{"formula": "unsupported ultrathin film of rutile-phase SnO₂ (P42/mnm) consisting of 6 cation planes parallel to (100)", "case": "2×1 cell, with 1 NH3 taken up on each face per 30 Å² cell", "xc": "r2SCAN+rVV10", "remark": "not checked against measurements", "mean bond length of NH3 bound to 1 cation (at the surface) [Å]": 2.22, "mean Bader charge of NH3 bound to 1 cation (at the surface) [e]": 0.14, "mean bond length of O bound to 2 cations (at the surface) [Å]": 2.03, "mean Bader charge of O bound to 2 cations (at the surface) [e]": -1.24, "mean bond length of O bound to 3 cations (at the surface) [Å]": 2.09, "mean Bader charge of O bound to 3 cations (at the surface) [e]": -1.29}
{"formula": "a free-standing (110) film of 8 cation layers cut from cubic (fluorite, Fm-3m) CeO2", "case": "with 1 NH3 taken up on each face per 42 Å² cell", "xc": "r2SCAN+rVV10", "remark": "not checked against measurements", "mean bond length of NH3 bound to 1 cation (at the surface) [Å]": 2.75, "mean Bader charge of NH3 bound to 1 cation (at the surface) [e]": 0.03, "mean bond length of O bound to 3 cations (at the surface) [Å]": 2.31, "mean Bader charge of O bound to 3 cations (at the surface) [e]": -1.17}
{"formula": "a free-standing (111) film of 5 cation layers cut from polar orthorhombic (Pca21) ZrO2", "case": "polar axis c, with 3 NH3 taken up on each face per 46 Å² cell", "xc": "r2SCAN+rVV10", "remark": "not checked against measurements", "mean bond length of NH3 bound to 1 cation (at the polarization's negative face) [Å]": 2.42, "mean Bader charge of NH3 bound to 1 cation (at the polarization's negative face) [e]": 0.03, "mean bond length of O bound to 2 cations (at the polarization's negative face) [Å]": 2.05, "mean Bader charge of O bound to 2 cations (at the polarization's negative face) [e]": -1.30, "mean bond length of O bound to 3 cations (at the polarization's negative face) [Å]": 2.13, "mean Bader charge of O bound to 3 cations (at the polarization's negative face) [e]": -1.33}
{"formula": "unsupported ultrathin film of rutile-phase TiO₂ (P42/mnm) consisting of 6 cation planes parallel to (101)", "case": "2×1 cell, with 2 NH3 taken up on each face per 50 Å² cell", "xc": "r2SCAN+rVV10", "remark": "not checked against measurements", "mean bond length of NH3 bound to 1 cation (at the surface) [Å]": 2.20, "mean Bader charge of NH3 bound to 1 cation (at the surface) [e]": 0.09, "mean bond length of O bound to 2 cations (at the surface) [Å]": 1.87, "mean Bader charge of O bound to 2 cations (at the surface) [e]": -1.14, "mean bond length of O bound to 3 cations (at the surface) [Å]": 2.01, "mean Bader charge of O bound to 3 cations (at the surface) [e]": -1.21}